{"formula": "amorphous In-Ga-Zn oxide (In:Ga:Zn = 10:1:1)", "case": "In atom (bonded to 6 O; 3.40 Å from the defect) at interstitial H (charge -1; as H on metal; nearest metals In at 1.8 Å, In at 2.1 Å, In at 2.9 Å, In at 2.9 Å and In at 3.2 Å)", "xc": "HSE06 on r2SCAN geometries", "remark": "such values missed their lab check, which had only other elements; a learned potential made the glass; usually not the lowest form at this charge", "¹¹⁵In nuclear quadrupole coupling constant (C_Q) [MHz]": 171}
{"formula": "amorphous In-Ga-Zn-O (In:Ga:Zn = 3:1:2)", "case": "In atom (neighbours O at 2.08, 2.10, 2.20, 2.21, 2.26 and 2.38 Å; nearest metal Zn at 3.11 Å; 2.81 Å from the defect) at interstitial H (charge +1; as a hydroxyl; nearest metals Ga at 2.4 Å, In at 2.6 Å, In at 2.6 Å, Zn at 2.7 Å and In at 2.8 Å)", "xc": "HSE06 on r2SCAN geometries", "remark": "such values missed their lab check, which had only other elements; a learned potential made the glass", "¹¹⁵In nuclear quadrupole coupling constant (C_Q) [MHz]": 222, "asymmetry parameter η of the electric field gradient tensor": 0.27}
{"formula": "amorphous In-Ga-Zn oxide (In:Ga:Zn = 1:1:2)", "case": "In atom (bonded to 5 O; 3.19 Å from the defect) at interstitial H (charge -1; as a hydroxyl; nearest metals Zn at 2.3 Å, Zn at 2.5 Å, Zn at 2.6 Å, In at 2.9 Å and Zn at 2.9 Å)", "xc": "LAK on r2SCAN geometries", "remark": "such values missed their lab check, which had only other elements; a learned potential made the glass; it may ionize in a larger cell; metals trap two of the electrons, and in HSE06 such forms are almost never as stable as charge +1; includes a lasting rearrangement of the glass", "¹¹⁵In nuclear quadrupole coupling constant (C_Q) [MHz]": 219}
{"formula": "low-density amorphous InGaZnO4 (4.75 g/cm³)", "case": "In atom (bonded to 5 O; 2.77 Å from the defect) at interstitial H (charge -1; as a hydroxyl; nearest metals Zn at 2.6 Å, In at 2.8 Å, In at 2.8 Å, Zn at 2.9 Å and Zn at 3.1 Å)", "xc": "HSE06 on r2SCAN geometries", "remark": "such values missed their lab check, which had only other elements; a learned potential made the glass; it may ionize in a larger cell; metals trap two of the electrons, and in HSE06 such forms are almost never as stable as charge +1", "¹¹⁵In nuclear quadrupole coupling constant (C_Q) [MHz]": 206}
{"formula": "amorphous In-Ga-Zn oxide (In:Ga:Zn = 5:1:6)", "case": "In atom (bonded to 4 O; 3.82 Å from the defect) at an O vacancy (charge 0; the missing O was bonded to 2 In and 1 Ga; nearest metals Ga at 1.5 Å, In at 1.8 Å, Zn at 3.2 Å, In at 3.3 Å and Zn at 3.4 Å)", "xc": "r2SCAN", "remark": "such values missed their lab check, which had only other elements; a learned potential made the glass; includes a lasting rearrangement of the glass", "¹¹⁵In nuclear quadrupole coupling constant (C_Q) [MHz]": -214, "asymmetry parameter η of the electric field gradient tensor": 0.76}
{"formula": "amorphous In-Ga-Zn-O (In:Ga:Zn = 3:2:1)", "case": "In atom (bonded to 6 O; 2.69 Å from the defect) at interstitial H (charge +1; as a hydroxyl; nearest metals In at 2.5 Å, In at 2.7 Å, In at 2.7 Å, In at 2.9 Å and Ga at 2.9 Å)", "xc": "LAK on r2SCAN geometries", "remark": "such values missed their lab check, which had only other elements; a learned potential made the glass", "¹¹⁵In nuclear quadrupole coupling constant (C_Q) [MHz]": -131}
{"formula": "a-In-Ga-O (cation ratio In:Ga = 1:1)", "case": "In atom (bonded to 5 O; 3.75 Å from the defect) at an O vacancy holding one H (charge +1; as H on metal; the missing O was bonded to 2 In and 2 Ga; nearest metals In at 2.2 Å, Ga at 2.4 Å, Ga at 2.4 Å, In at 2.8 Å and Ga at 3.4 Å)", "xc": "LAK on r2SCAN geometries", "remark": "such values missed their lab check, which had only other elements; a learned potential made the glass; the sign means little, as η is near 1", "¹¹⁵In nuclear quadrupole coupling constant (C_Q) [MHz]": -269}
{"formula": "amorphous In-Ga-Zn-O (In:Ga:Zn = 4:1:1)", "case": "In atom (bonded to 5 O; 2.57 Å from the defect) at an O vacancy (charge +2; the missing O was bonded to 4 In; nearest metals In at 2.3 Å, In at 2.3 Å, In at 2.5 Å, In at 2.6 Å and Ga at 3.7 Å)", "xc": "HSE06 on r2SCAN geometries", "remark": "such values missed their lab check, which had only other elements; a learned potential made the glass", "¹¹⁵In nuclear quadrupole coupling constant (C_Q) [MHz]": 286}
{"formula": "amorphous In-Ga-Zn-O (In:Ga:Zn = 2:2:1)", "case": "In atom (bonded to 5 O at 2.07 to 2.31 Å), defect-free, quenched sample 1", "xc": "HSE06 on r2SCAN geometries", "remark": "such values missed their lab check, which had only other elements; a learned potential made the glass", "¹¹⁵In nuclear quadrupole coupling constant (C_Q) [MHz]": -237}
{"formula": "a-In-Zn-O (cation ratio In:Zn = 2:1)", "case": "In atom (bonded to 5 O at 2.09 to 2.19 Å), defect-free, quenched sample 1", "xc": "r2SCAN", "remark": "such values missed their lab check, which had only other elements; a learned potential made the glass; the sign means little, as η is near 1", "¹¹⁵In nuclear quadrupole coupling constant (C_Q) [MHz]": -244, "asymmetry parameter η of the electric field gradient tensor": 0.91}
{"formula": "amorphous-phase In2O3", "case": "In atom (bonded to 6 O; 3.60 Å from the defect) at interstitial H (charge -1; as H on metal; nearest metals In at 1.8 Å, In at 1.9 Å, In at 3.2 Å, In at 3.3 Å and In at 3.4 Å)", "xc": "r2SCAN", "remark": "such values missed their lab check, which had only other elements; a learned potential made the glass; usually not the lowest form at this charge; includes a lasting rearrangement of the glass", "¹¹⁵In nuclear quadrupole coupling constant (C_Q) [MHz]": -250, "asymmetry parameter η of the electric field gradient tensor": 0.57}
{"formula": "amorphous In-Ga-Zn-O (In:Ga:Zn = 2:1:2)", "case": "In atom (bonded to 5 O; 2.68 Å from the defect) at interstitial H (charge -1; as H on metal; nearest metals Zn at 1.7 Å, Zn at 1.7 Å, In at 2.7 Å, In at 3.2 Å and Zn at 3.4 Å)", "xc": "r2SCAN", "remark": "such values missed their lab check, which had only other elements; a learned potential made the glass; usually not the lowest form at this charge", "¹¹⁵In nuclear quadrupole coupling constant (C_Q) [MHz]": -189, "asymmetry parameter η of the electric field gradient tensor": 0.16}
{"formula": "a-In-Zn-O (cation ratio In:Zn = 1:1)", "case": "In atom (bonded to 5 O; to 6 O without the defect; 2.29 Å from the defect) at an O vacancy (charge +2; the missing O was bonded to 4 In; nearest metals In at 2.3 Å, In at 2.3 Å, In at 2.3 Å, In at 2.5 Å and In at 3.3 Å)", "xc": "r2SCAN", "remark": "such values missed their lab check, which had only other elements; a learned potential made the glass; the structure isn't a minimum in HSE06; includes a lasting rearrangement of the glass", "¹¹⁵In nuclear quadrupole coupling constant (C_Q) [MHz]": 283, "asymmetry parameter η of the electric field gradient tensor": 0.76}
{"formula": "amorphous In-Ga-Zn-O (In:Ga:Zn = 1:1:4)", "case": "In atom (bonded to 5 O; 2.74 Å from the defect) at interstitial H (charge -1; as a hydroxyl; nearest metals Zn at 2.4 Å, Zn at 2.6 Å, Zn at 2.6 Å, Ga at 2.7 Å and In at 2.7 Å)", "xc": "HSE06 on r2SCAN geometries", "remark": "such values missed their lab check, which had only other elements; a learned potential made the glass; the structure isn't a minimum in HSE06; it may ionize in a larger cell; metals trap two of the electrons, and in HSE06 such forms are almost never as stable as charge +1", "¹¹⁵In nuclear quadrupole coupling constant (C_Q) [MHz]": -151}
{"formula": "a-In-Ga-O (cation ratio In:Ga = 2:1)", "case": "In atom (bonded to 5 O; 3.11 Å from the defect) at interstitial H (charge -1; as a hydroxyl; nearest metals Ga at 2.4 Å, In at 2.6 Å, In at 2.6 Å, Ga at 2.8 Å and In at 2.9 Å)", "xc": "HSE06 on r2SCAN geometries", "remark": "such values missed their lab check, which had only other elements; a learned potential made the glass; metals trap two of the electrons, and in HSE06 such forms are almost never as stable as charge +1", "¹¹⁵In nuclear quadrupole coupling constant (C_Q) [MHz]": 116}
{"formula": "amorphous In-Ga-Zn-O (In:Ga:Zn = 5:1:3)", "case": "In atom (with a share of the trapped electrons; neighbours O at 2.15, 2.26, 2.29, 2.38 and 2.65 Å; nearest metal In at 3.04 Å; 4.92 Å from the defect) at an O vacancy holding one H (charge -1; as H on metal; the missing O was bonded to 3 In and 1 Zn; nearest metals In at 1.7 Å, Zn at 2.1 Å, In at 2.5 Å, In at 2.6 Å and In at 3.4 Å)", "xc": "HSE06 on r2SCAN geometries", "remark": "such values missed their lab check, which had only other elements; a learned potential made the glass; it may ionize in a larger cell; metals trap two of the electrons, and in HSE06 such forms are almost never as stable as charge +1", "¹¹⁵In nuclear quadrupole coupling constant (C_Q) [MHz]": -215, "asymmetry parameter η of the electric field gradient tensor": 0.80}
{"formula": "amorphous In-Ga-Zn oxide (In:Ga:Zn = 2:1:1)", "case": "In atom (bonded to 5 O and 1 H; to 6 O without the defect; 1.91 Å from the defect) at interstitial H (charge -1; as H on metal; nearest metals Zn at 1.7 Å, In at 1.9 Å, In at 2.6 Å, Zn at 2.7 Å and In at 3.0 Å)", "xc": "r2SCAN", "remark": "such values missed their lab check, which had only other elements; a learned potential made the glass; usually not the lowest form at this charge", "¹¹⁵In nuclear quadrupole coupling constant (C_Q) [MHz]": -173, "asymmetry parameter η of the electric field gradient tensor": 0.23}
{"formula": "amorphous In-Ga-Zn-O (In:Ga:Zn = 4:2:3)", "case": "In atom (bonded to 5 O; 3.90 Å from the defect) at an O vacancy holding two H (charge 0; as two H on metals; the missing O was bonded to 3 In and 1 Zn; nearest metals Zn at 2.1 Å, In at 2.2 Å, In at 2.3 Å, In at 2.5 Å and Zn at 3.1 Å)", "xc": "HSE06 on r2SCAN geometries", "remark": "such values missed their lab check, which had only other elements; a learned potential made the glass", "¹¹⁵In nuclear quadrupole coupling constant (C_Q) [MHz]": -134}
{"formula": "amorphous In-Ga-Zn-O (In:Ga:Zn = 1:2:1)", "case": "In atom (bonded to 5 O; 3.45 Å from the defect) at an O vacancy holding one H (charge +1; as H on metal; the missing O was bonded to 1 In, 2 Ga and 1 Zn; nearest metals Zn at 1.9 Å, In at 2.0 Å, Ga at 2.4 Å, Ga at 2.9 Å and Ga at 3.2 Å)", "xc": "HSE06 on r2SCAN geometries", "remark": "such values missed their lab check, which had only other elements; a learned potential made the glass; includes a lasting rearrangement of the glass", "¹¹⁵In nuclear quadrupole coupling constant (C_Q) [MHz]": 279}
{"formula": "amorphous In-Zn oxide (In:Zn = 1:2)", "case": "In atom (with a share of the trapped electrons; neighbours O at 2.15, 2.21, 2.24 and 2.62 Å; nearest metal Zn at 2.62 Å; 3.01 Å from the defect) at interstitial H (charge -1; as a hydroxyl; nearest metals Zn at 2.3 Å, Zn at 2.6 Å, Zn at 2.6 Å, Zn at 2.6 Å and Zn at 2.7 Å)", "xc": "HSE06 on r2SCAN geometries", "remark": "such values missed their lab check, which had only other elements; a learned potential made the glass; it may ionize in a larger cell; metals trap two of the electrons, and in HSE06 such forms are almost never as stable as charge +1", "¹¹⁵In nuclear quadrupole coupling constant (C_Q) [MHz]": -257, "asymmetry parameter η of the electric field gradient tensor": 0.58}